Computed values

ωB97M-V//ωB97X-D3(BJ) gives the gas-phase dissociative ionization e⁻ + SiH3Br → SiH3 + Br⁺ + 2 e⁻ (remark: not checked against measurements) a thermodynamic threshold energy at 0 K of 15.61 eV.